First-principles data

r2SCAN+rVV10 gives a (201) slab of Na3Ba4AgTe4F4 in #111 a specific surface energy of 0.7 J/m².
r2SCAN meta-GGA predicts that Tl3Y3WO12 in #146 has a computed VBM–CBM gap of 2.4 eV.
r2SCAN+rVV10 predicts that Cs2MgTe2 in #132 has a total magnetic moment per atom of 0.0 Bohr magnetons per atom.
r2SCAN meta-GGA gives In34WN36 in P3 an average volume per atom of 16 Å^3/atom.